Simulation summary

* Nb2SSe2Te (P3m1, #156), 27% unlike-species pairs, P3m1 ordering: r2SCAN+D3(BJ) N(E) within ~0.4 eV of EF 0.712 states/eV per atom, energy per atom referenced to the P3m1-ordered phase with 8% unlike pairs -4.317 meV per atom
* CuRh2Se4 (Fd-3m, #227), at 20 gigapascals: rSCAN N(E) within ~0.4 eV of EF 0.390 states/eV per atom
* Li3Ti8O16 (P-4m2, #115), +3% strain applied along the [001] axis: PBEsol N(E) within ~0.4 eV of EF 0.288 states/eV per atom, E_strain 3.901 meV per atom, stress along the uniaxial loading direction (positive for tension) 4.022 GPa
* Sn2Ge3Si7 (P3m1, #156): rSCAN N(E) within ~0.4 eV of EF 0.094 states/eV per atom
* TaVNbCN2 (Amm2, #38), biaxially strained by +3% in the (010) plane: r2SCAN N(E) within ~0.4 eV of EF 0.284 states/eV per atom, E_strain 33.00 meV per atom, average of the two in-plane principal stresses (tension taken as positive) 15.68 GPa
* Pd4Se3S5 (R3), +1.6% biaxial strain in the (0001) plane, other dimensions held: r2SCAN N(E) within ~0.4 eV of EF 0.573 states/eV per atom, E_strain 5.837 meV per atom, average of the two in-plane principal stresses (tension taken as positive) 3.120 GPa
* MgCr4O8 (F-43m, #216), without spin polarization: PBE (remark: doubtful) N(E) within ~0.4 eV of EF 0.561 states/eV per atom
* TaW5N6 (Pm, #6), biaxially strained by -0.8% in the (001) plane: PBE N(E) within ~0.4 eV of EF 0.469 states/eV per atom, E_strain 2.452 meV per atom, average of the two in-plane principal stresses (tension taken as positive) -4.548 GPa
* Fe5Co6Pt2Cu (P4mm, #99): PBE N(E) within ~0.4 eV of EF 0.742 states/eV per atom, near-EF spin polarization -53.06 %, highest spin magnetic moment among all atomic sites 2.711 μ_B
* Pt3Ni5Si4 (P3m1, #156): r2SCAN N(E) within ~0.4 eV of EF 0.400 states/eV per atom
* Pt7NiGe3Si5 (Pm, #6), biaxially strained by +1.2% in the (001) plane: PBE N(E) within ~0.4 eV of EF 0.273 states/eV per atom
* CoCu (R-3m, #166): TPSS (remark: doubtful: differences from other cells or methods may come from unequal k-meshes, smearings or other settings) N(E) within ~0.4 eV of EF 0.801 states/eV per atom, near-EF spin polarization -60.21 %
* MnFe2Pd3Ni6 (Pmm2, #25), biaxially strained by +2.4% in the (001) plane: PBEsol N(E) within ~0.4 eV of EF 0.824 states/eV per atom, near-EF spin polarization -43.93 %, highest spin magnetic moment among all atomic sites 3.470 μ_B, E_strain 10.19 meV per atom, average of the two in-plane principal stresses (tension taken as positive) 5.455 GPa
* HfTi7Si8 (Pmmm), -0.8% uniaxial strain along [010]: PBEsol N(E) within ~0.4 eV of EF 0.592 states/eV per atom, E_strain 0.497 meV per atom, stress along the uniaxial loading direction (positive for tension) -1.308 GPa
* NbMnFe4 (P-6m2), +3% biaxial strain in the (0001) plane, other dimensions held: PBE N(E) within ~0.4 eV of EF 0.941 states/eV per atom, near-EF spin polarization 1.58 %, highest spin magnetic moment among all atomic sites 3.406 μ_B, E_strain 23.68 meV per atom, average of the two in-plane principal stresses (tension taken as positive) 9.813 GPa
* delta-MoN (P63mc, #186), -1.5% strain applied along the [0001] axis: PBEsol (remark: doubtful: the average over energy may be far from the value at the Fermi level itself, and can even change the other way) N(E) within ~0.4 eV of EF 0.386 states/eV per atom